{"formula": "single Rh adatom at an Ni-substituted B-type step of Rh(111), with every second edge atom replaced by Ni", "xc": "RPBE", "remark": "the same calculation in r2SCAN+rVV10 missed its lab check on barriers; functionals disagree on its spin; the slab's magnetism may be an artefact; the added element's arrangement is assumed", "hopping barrier along the step's foot [eV]": 0.483, "Ehrlich-Schwoebel barrier by a hop (descent saddle less terrace saddle) [eV]": 0.366, "Ehrlich-Schwoebel barrier by exchange (descent saddle less terrace saddle) [eV]": -0.021}